Calculated properties

At the r2SCAN+rVV10 level, a gain peak (mostly the Si-O stretch of O bonded to Al and Si) in the infrared difference spectrum (after less before, reacting groups only, field normal to the surface, 20 cm-1 line width) of the step O-SiMe3* + AlMe3 → O-AlMe2* + SiMe4 (earlier: SiMe3(NMe2) binds at O-H and loses NMe2 as HNMe2) on α-cristobalite SiO$_2$(101) with a single-silanol density of 4.9 nm⁻² (A$_{cell}$ = 1.6 nm²) (remark: not checked against measurements; the product may have lower forms) shows a per-cell gain in infrared absorption intensity, given as that of one equally tall line of 5.6 km/mol.